DFT results

| compound | case | theory | remark | result |
|---|---|---|---|---|
| melt-quenched amorphous Al2O3 | Sc_Al, ⟨…⟩ over sites | r2SCAN | the same calculation in HSE06 failed its lab check; a learned potential made the glass | transition level above valence band (+1/0) -0.11 eV; transition level above valence band (0/-1) 4.69 eV |
| melt-quenched amorphous Al-Si-O (cation ratio Al:Si = 65:35) | - | r2SCAN+rVV10 | a learned potential made the glass | density 2.869 g/cm³; Young's modulus 116.430 GPa; mean coordination of the cations 4.338; mean bond length 1.753 Å; formation energy -3.091 eV/atom |
| amorphous Zr2Al2O7 | P on O's site | HSE06 | this method failed its lab check; a learned potential made the glass | standard deviation over sites of the transition level above valence band (+1/0) 0.50 eV; standard deviation over sites of the transition level above valence band (0/-1) 0.33 eV; standard deviation over sites of the transition level above valence band (+1/-1) 0.39 eV |
| amorphous GeTe4 | - | r2SCAN+rVV10 | a learned potential made the glass; this method failed its lab check; its conductivities tend to be low | Allen-Feldman thermal conductivity (100 K) 0.118 W/(m K); Allen-Feldman thermal conductivity (150 K) 0.122 W/(m K); Allen-Feldman thermal conductivity (200 K) 0.123 W/(m K); Allen-Feldman thermal conductivity (250 K) 0.124 W/(m K); Allen-Feldman thermal conductivity (400 K) 0.125 W/(m K); Allen-Feldman thermal conductivity (500 K) 0.125 W/(m K) |